a single Rh adatom at an A step (with a square microfacet) of Cu(111)
functional: transition-state theory on r²SCAN+rVV10
remark: this method missed its lab check on barriers; the adatom is metastable, as it's lower once it enters or rearranges the surface; the prefactor is assumed, and may be tenfold off; only a scale, as the barrier is under 3 kT
exchange rate per path for step descent at 100 °C: 1.4e+11 s⁻¹
exchange rate per path for step descent at 250 °C: 3e+11 s⁻¹
exchange rate per path for step descent at 400 °C: 4.7e+11 s⁻¹